Within LAK on r2SCAN geometries, an O atom (bonded to 2 Ga and 1 Zn; 3.48 Å from the defect) at interstitial H (charge +1; as a hydroxyl; nearest metals Ga at 2.3 Å, Ga at 2.6 Å, In at 2.7 Å, Ga at 2.9 Å and Ga at 3.1 Å) in InGaZnO4 in a low-density amorphous state at 4.75 g/cm³ (remark: such values missed their lab check; a learned potential made the glass; includes a lasting rearrangement of the glass) is found to have a ¹⁷O quadrupolar coupling constant C_Q of 5.63 MHz.